hexagonal MoB2P4 [#186]
functional: r2SCAN
net magnetization: 0.0 Bohr magnetons per atom

KSrYF6 [Imm2]
functional: r2SCAN
net magnetization: 0.0 Bohr magnetons per atom

monoclinic lanthanum lutetium scandium oxide (La2LuScO6) [#12]
functional: r2SCAN
net magnetization: 0.0 Bohr magnetons per atom

rhombohedral magnesium aluminum sulfide (MgAl2S4) [#160]
functional: r2SCAN
net magnetization: 0.0 Bohr magnetons per atom

ScNi2Si2 [I4/mmm]
functional: r2SCAN
net magnetization: 0.0 Bohr magnetons per atom

tetragonal strontium platinum phosphide (SrPt3P) [#129]
functional: r2SCAN
net magnetization: 0.0 Bohr magnetons per atom

sudovikovite (PtSe2)
functional: r2SCAN+rVV10
net magnetization: 0.0 Bohr magnetons per atom

trigonal TaSeS [#156]
functional: rev-vdW-DF2
net magnetization: 0.0 Bohr magnetons per atom